Computed values

Task: estimate the r2SCAN result for rhombohedral Ba₂Pd₆BP (#166).
Answer: DOS at the Fermi level 0.40 per eV per atom